Task: estimate the r²SCAN result for BaZnO2 (P3121).
Answer: ρ_calc 5.80 g cm⁻³, signed distance to the hull of all other phases (positive above) -11 meV/atom and atomization energy per atom 4.56 eV/atom